First-principles data

α-cristobalite SiO<sub>2</sub>(101) surface with 4.9 single silanol groups/nm², reaction O-H* + SiMeCl3 → O-SiMeCl2* + HCl (first ligand exchange), 1.63 nm² surface cell | transition-state theory on HSE06-D3(BJ)//r2SCAN+rVV10 with a CCSD(T) cluster correction (remark: r2SCAN+rVV10 missed its lab check on barriers) | log10 of the barrier-crossing rate in s⁻¹ per vacant site from the gas phase at 100 °C and 1 Torr -5.6 | log10 of the barrier-crossing rate in s⁻¹ per vacant site from the gas phase at 200 °C and 1 Torr -4.4 | log10 of the barrier-crossing rate in s⁻¹ per vacant site from the gas phase at 300 °C and 1 Torr -3.5 | log10 of the barrier-crossing rate in s⁻¹ per vacant site from the gas phase at 400 °C and 1 Torr -2.9 | log10(k<sub>f</sub>/s⁻¹) at 100 °C starting from the adsorbed pre-reaction complex -1.2 | log10(k<sub>f</sub>/s⁻¹) at 200 °C starting from the adsorbed pre-reaction complex 1.5
Si(100)-(2×1), with one Cl on each dimer atom, etch step (*Si)2(*SiCl)SiCl + HCl(g) → (*Si)2SiCl2 + *SiHCl (HCl breaking the Si-Si dimer bond; biaxially strained by -2%), 1.14 nm² cell | transition-state theory on HSE06-D3(BJ)//r2SCAN+rVV10 (remark: r2SCAN+rVV10 missed its lab check on barriers) | log₁₀ of the barrier-crossing rate (s⁻¹ per free site) from the gas phase at 25 °C and 1 Torr -27.4 | log₁₀ of the barrier-crossing rate (s⁻¹ per free site) from the gas phase at 250 °C and 1 Torr -14.6 | log₁₀ of the barrier-crossing rate (s⁻¹ per free site) from the gas phase at 600 °C and 1 Torr -7.7 | log₁₀[k(25 °C)/s⁻¹] for reaction from the adsorbed complex -21.7 | log₁₀[k(250 °C)/s⁻¹] for reaction from the adsorbed complex -7.9